When the reaction GaMe3 → GaMe2* + Me* (GaMe3 = trimethylgallium) on amorphous HfO2 with 6.7 OH per nm² (1.19 nm² cell) is calculated with optB88-vdW//r²SCAN+rVV10 (remark: not checked against measurements; one patch of a glass that a learned potential made), the reaction energy (from the separated reactants to the adsorbed products) is -0.73 eV. We ran optB88-vdW//r²SCAN+rVV10 on the reaction O-H* + Ru(tmm)(CO)3 → O-Ru(CO)3(tmm·H)* (Ru(tmm)(CO)3 = tricarbonyl(trimethylenemethane)ruthenium) at a full inhibitor layer of trimethoxy(propyl)silane (bound by Si(nPr)(OMe)3 + H* → SiC5H13O2* + CH4O; 2.8 per nm²), less one molecule per cell, on a-SiO<sub>2</sub> (4.1 OH/nm²) (lateral cell area: 1.45 nm²) (remark: not checked against measurements; one patch of a glass that a learned potential made; the slab has a lower form) and found that its reaction energy (from the separated reactants to the adsorbed products) is -0.61 eV. When the elementary step BHOC(CH<sub>3</sub>)(CHC(CH<sub>3</sub>)(O))(ads) → acac(ads) + BH(ads) on the Ru(0001) surface (acac: acetylacetonate) is calculated with RPBE//rev-vdW-DF2 (remark: not checked against measurements), the reaction energy (each species adsorbed separately) is 0.56 eV. We ran r²SCAN+rVV10 on the reaction Si-O + HF → Si-F + H-O of one molecule with one Si-O bond in non-crystalline Si<sub>4</sub>O<sub>5</sub>N<sub>2</sub> (lowest among the bonds of this kind examined) (remark: this method missed its lab check on reaction energies; a learned potential made the glass; the attacked bond doesn't fully break) and found that its reaction energy (from the free gas and the empty glass, negative if favourable) is -1.60 eV. We ran r²SCAN+rVV10//rev-vdW-DF2 on AlHF* → AlH* + F* on the Al-terminated RuAl(100) surface (remark: this method puts whole depositions too far uphill) and found that its reaction energy (each species adsorbed separately) is 0.44 eV. We ran r²SCAN on r²SCAN+rVV10 geometries on the reaction Si-O + H2O → Si-OH + H-O of one molecule with one Si-O bond in non-crystalline Si<sub>2</sub>N<sub>2</sub>O (local geometry of one 1.67 Å bond selected for low product-state energy: target Si linked to 2 O and 2 N, outgoing O to 2 Si with a bridging angle of 89°) (remark: the same calculation in r2SCAN+rVV10 missed its lab check on reaction energies; a learned potential made the glass; other bonds change too) and found that its reaction energy (from the free gas and the empty glass, negative if favourable) is -0.66 eV. When splitting of CH<sub>3</sub>CH(CH<sub>2</sub>)NC(CH<sub>3</sub>)NCH(CH<sub>3</sub>)CH<sub>3</sub>* into CH<sub>3</sub>CH(CH<sub>3</sub>)NC(CH<sub>3</sub>)N* + CH<sub>3</sub>CHCH<sub>2</sub>* on the mixed aluminum/nickel-terminated NiAl(110) surface is calculated with optB88-vdW//rev-vdW-DF2 (remark: not checked against measurements), the reaction energy (each species adsorbed separately) is -0.23 eV. We ran rev-vdW-DF2 on r²SCAN+rVV10 geometries on the reaction Si-C + NH3 → Si-NH2 + H-C of one molecule with one Si-C bond in amorphous SiCN:H with a hydrogen content of 39 at.% (simulation cell Si<sub>36</sub>N<sub>22</sub>C<sub>28</sub>H<sub>54</sub>) (attack on Si bonded to 1 N and 3 C, cleaving one 1.96 Å bond to C that carries 1 H and 3 Si, at 102°, 111° and 121° to that bond, site chosen for low TS energy) (remark: the same calculation in r2SCAN+rVV10 missed its lab check on reaction energies; the glass is a bond-switching model) and found that its reaction energy (from the free gas and the empty glass, negative if favourable) is -0.59 eV. When the reaction BuSH → SBu* + H* (by S-H scission, opening one of the surface's Si-Ge bonds; BuSH = butanethiol) on Si<sub>0.5</sub>Ge<sub>0.5</sub>(100)(2×1) at 1 ML H coverage (one H on each dimer atom) (lateral cell area: 1.22 nm²) is calculated with rev-vdW-DF2//r²SCAN+rVV10 (remark: not checked against measurements; one random arrangement of the alloy), the reaction energy (from the separated reactants to the adsorbed products) is -0.67 eV. We ran rev-vdW-DF2//r²SCAN+rVV10 on the etch step (*Ge)GeBr3 → *GeBr + GeBr2(g) (GeBr2 leaving; once the site has reacted with 2 Br2) on germanium (100) surface in the 2×1 reconstruction with one bromine atom at each end of every dimer (periodic slab with a lateral area of 1.28 nm²) (remark: not checked against measurements; includes the strain of a crowded layer; may include the relief of strain in an etched pit; other bonds change too) and found that its reaction energy (to the adsorbed products, before desorption) is -0.74 eV. We ran RPBE//rev-vdW-DF2 on dissociation of adsorbed O<sub>2</sub> into 2 adsorbed O atoms on Al/Ir-terminated IrAl(110) (remark: not checked against measurements) and found that its reaction energy (each species adsorbed separately) is -4.04 eV. When the reaction AlMe3 → AlMe2* + Me* (AlMe3 = trimethylaluminium) on bare W(110) slab (lateral cell area: 1.13 nm²) is calculated with rev-vdW-DF2//r²SCAN+rVV10 (remark: not checked against measurements; other bonds change too), the reaction energy (from the separated reactants to the adsorbed products, with the surface annealed) is -2.78 eV. When the reaction cyclo[CH(SiI2)CHCHCHCH]* → cyclo[CH(SiI)CHCHCHCH]* + I* on Si-terminated tetragonal MoSi2(112) is calculated with RPBE//rev-vdW-DF2 (remark: not checked against measurements; the surface itself rearranges), the reaction energy (each species adsorbed separately) is -0.56 eV. We ran RPBE//rev-vdW-DF2 on the elementary step SiCl<sub>2</sub>F* → SiCl<sub>2</sub>* + F* at the Co/Si-terminated (100) surface of CoSi (remark: not checked against measurements) and found that its reaction energy (each species adsorbed separately) is 0.54 eV. When the reaction RuCl2(CO)3* → RuCl2(CO)2* + CO* on Ru/Si-terminated CsCl-type RuSi(110) is calculated with RPBE//rev-vdW-DF2 (remark: this method puts whole depositions too far uphill), the reaction energy (each species adsorbed separately) is -0.83 eV. We ran RPBE//rev-vdW-DF2 on the reaction cyclo[CH(SiH2)CHCHCHCH]* → (Cp)* + SiH2* on Sc/Si-terminated ScSi(010) (axes c < a < b) (remark: not checked against measurements; the program warned about an electronic state) and found that its reaction energy (each species adsorbed separately) is -0.93 eV. When the reaction Al(C2H5)2* + TiF4* → Al(C2H5)2F* + TiF3* on Al-terminated Al3Ti(110) is calculated with rev-vdW-DF2 (remark: this method puts whole depositions too far uphill), the reaction energy (each species adsorbed separately) is 0.58 eV. When CCHCC* decomposition to CHC* + C2* on an Si-terminated PtSi(011) slab with axes labelled so that b < a < c is calculated with r²SCAN+rVV10//rev-vdW-DF2 (remark: not checked against measurements), the reaction energy (each species adsorbed separately) is 1.42 eV. We ran PBE0-D3(BJ) on r²SCAN+rVV10 geometries on the reaction Si-CH3 + HBr → Si-Br + CH4 of one molecule with one Si-CH3 bond in Si<sub>27</sub>C<sub>18</sub>O<sub>45</sub>H<sub>54</sub> supercell representing low-k OSG (SiCOH) with 2 terminal methyls per 3 Si (attack on Si bonded to 3 O and 1 C, cleaving one 1.83 Å bond to C that carries 3 H and 1 Si, at 110°, 110° and 113° to that bond, site chosen for low TS energy) (remark: the same calculation in r2SCAN+rVV10 missed its lab check on reaction energies; the glass is a bond-switching model) and found that its reaction energy (from the free gas and the empty glass, with the by-product removed to the gas, negative if favourable) is -0.96 eV. We ran r²SCAN+rVV10//rev-vdW-DF2 on the reaction Ta((CH3)3CN)(N(CH3)2)2(NH2)* → Ta((CH3)3CN)(HN(CH3)2)(N(CH3)2)(NH)* on N-terminated ε-TaN(10-11) (remark: this method puts whole depositions too far uphill) and found that its reaction energy (each species adsorbed separately) is -0.29 eV. We ran optB88-vdW//r²SCAN+rVV10 on the reaction MoCl5 → MoCl4* + Cl* at a full inhibitor layer of (dimethylamino)trimethylsilane (bound by SiMe3(NMe2) → SiC5H14N* + ½ H2; 2.0 per nm²), less one molecule per cell, on bare Mo(110) (1.54 nm² cell) (remark: not checked against measurements) and found that its reaction energy (from the separated reactants to the adsorbed products) is -6.82 eV. We ran RPBE//rev-vdW-DF2 on the reaction Al(Me-amd)Cl2* → Al(Me-amd)Cl* + Cl* on Al-terminated θ-CuAl2(001) (Me-amd: N,N'-dimethylacetamidinate) (remark: this method puts whole depositions too far uphill) and found that its reaction energy (each species adsorbed separately) is -0.23 eV. We ran r²SCAN+rVV10 on the reaction [C4H9S]* + TiCl4 → Cl* + [C4H9S]TiCl3* at a full inhibitor layer of butanethiol (bound by BuSH → C4H9S* + ½ H2; 5.6 per nm²) on TiN(100) (clean surface) (lateral cell area: 1.78 nm²) (remark: not checked against measurements; in the adsorbed product the ligand only bridges to the surface; other bonds change too; the reference layer relaxed to a lower form) and found that its reaction energy (from the separated reactants to the adsorbed products) is 1.25 eV. We ran r²SCAN+rVV10//rev-vdW-DF2 on the reaction CH2NCH2* + O* → CH2NCH* + OH* on Cu(111) (remark: not checked against measurements) and found that its reaction energy (each species adsorbed separately) is 0.09 eV.